Computed values

[HSE06 on r2SCAN+rVV10 geometries] wurtzite GaN with Mg on 8.33% of the cation sites and Ti on 8.33% of the cation sites, (0001) film at 0% biaxial strain, one quasi-random Ga40Mg4Ti4N48 cell, uniform polarization reversal through the layered hexagonal structure: calculated band gap (at the transition state) = 2.90 eV
[HSE06 on r2SCAN+rVV10 geometries] Pca2₁ Hf0.25Zr0.75O2 with 6.25% Ca on cation sites, compensated by vacancies on 3.12% of O sites, 0 GPa, Zr23Hf7Ca2O62 quasirandom supercell, single configuration (remark: not checked against measurements): calculated band gap (counting any defect levels) = 5.05 eV
[LDA] wurtzite GaN with 25% Sr and 25% Ge on the cation sublattice, 0 GPa, Ga24Sr12Ge12N48 quasirandom supercell, single configuration (remark: the same calculation in HSE06 missed its lab check): calculated band gap (counting any defect levels) = 0.34 eV
[HSE06 on r2SCAN+rVV10 geometries] wurtzite ZnO with 25% Li and 25% Al on the cation sublattice, σ = 0, Zn24Li12Al12O48 SQS (one configuration), homogeneous P reversal, wurtzite → h-BN-like → inverted wurtzite: calculated band gap (at the transition state) = 2.60 eV